MgLa2CoC (P4/mmm) by PBEsol+DMFT → largest local d moment surviving at long times in the paramagnet 0.223 Bohr magnetons, maximum instantaneous local moment of a d shell 1.526 Bohr magnetons
CoGaGe (Pnma) by PBEsol+DMFT → largest local d moment surviving at long times in the paramagnet 0.123 Bohr magnetons, maximum instantaneous local moment of a d shell 1.356 Bohr magnetons
Ta4Mo (R-3m) by PBEsol+DMFT → largest local d moment surviving at long times in the paramagnet 0.000 Bohr magnetons, maximum instantaneous local moment of a d shell 1.719 Bohr magnetons, quasiparticle mass enhancement 1.014
geikielite (magnesium titanate), copper substitutional on titanium, doped with 25% copper by PBEsol+DMFT → largest local d moment surviving at long times in the paramagnet 0.450 Bohr magnetons, maximum instantaneous local moment of a d shell 0.995 Bohr magnetons
Co7Ge3Si (P3m1), iron substitutional on cobalt (next to 6 Co, 2 Ge and 3 Si), on 1 of 21 sublattice sites by PBEsol+DMFT → largest local d moment surviving at long times in the paramagnet 0.915 Bohr magnetons, maximum instantaneous local moment of a d shell 1.921 Bohr magnetons
CrB-type manganese monoboride (0 0 1) surface, 8.8 Å thin film by PBEsol+DMFT → largest local d moment surviving at long times in the paramagnet 2.956 Bohr magnetons, maximum instantaneous local moment of a d shell 3.246 Bohr magnetons
SrMnRhGe2 (I-4m2) by PBEsol+DMFT → largest local d moment surviving at long times in the paramagnet 2.601 Bohr magnetons, maximum instantaneous local moment of a d shell 3.020 Bohr magnetons
Cr2Hf2C3 (R3m) by PBEsol+DMFT → largest local d moment surviving at long times in the paramagnet 0.348 Bohr magnetons, maximum instantaneous local moment of a d shell 1.969 Bohr magnetons
Hf4TaNb3N8 (Pm), tungsten substitutional on hafnium (site 3 of 4), on 1 of 8 sublattice sites by PBEsol+DMFT → largest local d moment surviving at long times in the paramagnet 0.080 Bohr magnetons, maximum instantaneous local moment of a d shell 1.580 Bohr magnetons
Cs2TlMnCl6 (Fm-3m) by PBEsol+DMFT → largest local d moment surviving at long times in the paramagnet 4.465 Bohr magnetons, maximum instantaneous local moment of a d shell 4.535 Bohr magnetons
Co2Pt3NiCu2 (P-1) by PBEsol+DMFT → largest local d moment surviving at long times in the paramagnet 1.494 Bohr magnetons, maximum instantaneous local moment of a d shell 1.842 Bohr magnetons, quasiparticle mass enhancement 3.378
beta-molybdenum diboride, selenium substitutional on boron (site 1 of 2), on 1 of 16 sublattice sites by PBEsol+DMFT → largest local d moment surviving at long times in the paramagnet 0.051 Bohr magnetons, maximum instantaneous local moment of a d shell 1.723 Bohr magnetons
iron distannide (FeSn2) (Fmmm) by PBEsol+DMFT → largest local d moment surviving at long times in the paramagnet 1.419 Bohr magnetons, maximum instantaneous local moment of a d shell 2.135 Bohr magnetons
Ni2SnTe2 (P6_3/mmc), ultrathin sheet, layer count 1 by PBEsol+DMFT → largest local d moment surviving at long times in the paramagnet 0.047 Bohr magnetons, maximum instantaneous local moment of a d shell 0.977 Bohr magnetons, quasiparticle mass enhancement 1.177
RhPtAl2 (Cmmm), neutral rhodium-on-aluminum antisite, simulation box of 32 atoms by PBEsol+DMFT → largest local d moment surviving at long times in the paramagnet 0.075 Bohr magnetons, maximum instantaneous local moment of a d shell 1.160 Bohr magnetons
Mn2BiTe (P-6m2), neutral bismuth-on-manganese antisite, simulation box of 32 atoms by PBEsol+DMFT → largest local d moment surviving at long times in the paramagnet 3.521 Bohr magnetons, maximum instantaneous local moment of a d shell 3.656 Bohr magnetons
HfMnO4 (P2/c), neutral vacant manganese site, simulation box of 24 atoms by PBEsol+DMFT (remark: not the ground state) → largest local d moment surviving at long times in the paramagnet 2.832 Bohr magnetons, maximum instantaneous local moment of a d shell 3.070 Bohr magnetons
ZrMn6AlIn5 (P-6m2) by PBEsol+DMFT → largest local d moment surviving at long times in the paramagnet 3.341 Bohr magnetons, maximum instantaneous local moment of a d shell 3.541 Bohr magnetons
TaCo3 (I4/mmm), (100) surface, 5.4 Å film by PBEsol+DMFT → largest local d moment surviving at long times in the paramagnet 1.325 Bohr magnetons, maximum instantaneous local moment of a d shell 1.770 Bohr magnetons, quasiparticle mass enhancement 2.613
TiAl5 (C2/m), (010) surface, 12.8 Å film by PBEsol+DMFT → largest local d moment surviving at long times in the paramagnet 0.260 Bohr magnetons, maximum instantaneous local moment of a d shell 1.685 Bohr magnetons, quasiparticle mass enhancement 1.145
Hf2VSnSe8 (P2/m) by PBEsol+DMFT (remark: not the ground state) → largest local d moment surviving at long times in the paramagnet 1.164 Bohr magnetons, maximum instantaneous local moment of a d shell 2.003 Bohr magnetons, quasiparticle mass enhancement 1.863
Ba3TiFe2O9 (P-3m1), neutral Fe vacancy, 30-atom cell by PBEsol+DMFT → largest local d moment surviving at long times in the paramagnet 2.943 Bohr magnetons, maximum instantaneous local moment of a d shell 3.202 Bohr magnetons
Fe11Si5 (Pm-3m) by PBEsol+DMFT → largest local d moment surviving at long times in the paramagnet 2.349 Bohr magnetons, maximum instantaneous local moment of a d shell 2.611 Bohr magnetons
Heusler ZrNi2Ga (1 1 0) surface (Fm-3m), 4.3 Å thin film by PBEsol+DMFT → largest local d moment surviving at long times in the paramagnet 0.055 Bohr magnetons, maximum instantaneous local moment of a d shell 1.019 Bohr magnetons, quasiparticle mass enhancement 1.105
La2VPt3Si4 (P-4m2), neutral interstitial platinum, simulation box of 30 atoms by PBEsol+DMFT → largest local d moment surviving at long times in the paramagnet 1.665 Bohr magnetons, maximum instantaneous local moment of a d shell 2.448 Bohr magnetons
La3CrAl3Ge2 (P31m), neutral vacant germanium site, simulation box of 27 atoms by PBEsol+DMFT → largest local d moment surviving at long times in the paramagnet 3.307 Bohr magnetons, maximum instantaneous local moment of a d shell 3.583 Bohr magnetons
MnPd5As (P4/mmm), neutral Mn interstitial, 28-atom cell by PBEsol+DMFT → largest local d moment surviving at long times in the paramagnet 4.257 Bohr magnetons, maximum instantaneous local moment of a d shell 4.318 Bohr magnetons
HfMnPd6 (P4/mmm), neutral vacant manganese site, simulation box of 32 atoms by PBEsol+DMFT → largest local d moment surviving at long times in the paramagnet 4.129 Bohr magnetons, maximum instantaneous local moment of a d shell 4.200 Bohr magnetons
CuNiO2 (I4_122) by PBEsol+DMFT → largest local d moment surviving at long times in the paramagnet 1.800 Bohr magnetons, maximum instantaneous local moment of a d shell 1.855 Bohr magnetons
CsCl-type MgTb, manganese substitutional on magnesium, doped with 25% manganese by PBEsol+DMFT → largest local d moment surviving at long times in the paramagnet 3.595 Bohr magnetons, maximum instantaneous local moment of a d shell 3.721 Bohr magnetons
MgCrGaS4 (Imma), arsenic substitutional on sulfur (next to 1 Cr, 2 Ga and 1 Mg), on 1 of 16 sublattice sites by PBEsol+DMFT → largest local d moment surviving at long times in the paramagnet 3.205 Bohr magnetons, maximum instantaneous local moment of a d shell 3.418 Bohr magnetons
Ni2Pt2Ag5 (Immm) by PBEsol+DMFT → largest local d moment surviving at long times in the paramagnet 0.541 Bohr magnetons, maximum instantaneous local moment of a d shell 1.036 Bohr magnetons, quasiparticle mass enhancement 2.298